At the G0W0 from r2SCAN level, Cd₃HgLi₈Cl₁₆ (space group P2/m, monoclinic) shows a one-shot GW band gap of 5.43 eV.
According to G0W0 from r2SCAN, beta-VO₅P has a one-shot GW band gap of 3.72 eV.